First-principles data

With r2SCAN, we obtain for Cl substituting for Rh at the Σ3 (111)[1-10] symmetric tilt grain boundary in CsCl-type RhAl (substituting on the most open Rh site, one solute atom per 0.61 nm²) (remark: not checked against measurements) an energy of the segregated solute minus that of the solute on a substitutional site in bulk RhAl of -1.57 eV.